Computed values

[PBEsol+D3(BJ)] Sb2STe2 in R3m: lowest zone-center optical phonon frequency (negative if imaginary) = 56.50 1/cm
[MACE-MPA-0 (machine-learned potential)] Ca2ZrSnO6 in P4/mmm: lowest zone-center optical phonon frequency (negative if imaginary) = -155.0 1/cm
[r2SCAN meta-GGA] trigonal TiTaC in P3m1: lowest zone-center optical phonon frequency (negative if imaginary) = 157.1 1/cm
[MACE-MPA-0+D3(BJ) (machine-learned potential)] tetragonal LaTaO₄ in P4̄m2, on the lattice of LuTaO4: lowest zone-center optical phonon frequency (negative if imaginary) = 103.4 1/cm
[DFT-LDA] cubic IrCuAl in F4̄3m: lowest zone-center optical phonon frequency (negative if imaginary) = 193.1 1/cm
[GFN1-xTB (tight binding)] WMoS4 in P-6m2, +2.25% biaxial strain in the (0001) plane, other dimensions held (remark: doubtful: it relaxed to a cell whose proportions differ from the given one's by over 8%): lowest zone-center optical phonon frequency (negative if imaginary) = 20.37 1/cm
[GFN1-xTB (tight binding)] PtSSe, two-dimensional structure: lowest zone-center optical phonon frequency (negative if imaginary) = 173.7 1/cm
[DFT-LDA] orthorhombic SiSn in Pmma, -2.4% biaxial strain in the (001) plane, other dimensions held (remark: doubtful): lowest zone-center optical phonon frequency (negative if imaginary) = 36.94 1/cm
[PET-OMat-S (machine-learned potential)] tetragonal Sc₂Ru₃Cu₃C₂ in P4̄m2: lowest zone-center optical phonon frequency (negative if imaginary) = 53.26 1/cm
[PBE+D3(BJ)] orthorhombic W₂S₃Te in Pmc2₁, -3.6% uniaxial strain along [100]: lowest zone-center optical phonon frequency (negative if imaginary) = 28.14 1/cm, average electronic part of the relative permittivity = 13.14, static refractive index n(0) averaged over directions = 3.625
[GGA-PBEsol] WMo2N3 in P-6m2: lowest zone-center optical phonon frequency (negative if imaginary) = 89.85 1/cm
[GGA-PBE] tetragonal InGaAl₂N₄ in P4̄m2: lowest zone-center optical phonon frequency (negative if imaginary) = 116.5 1/cm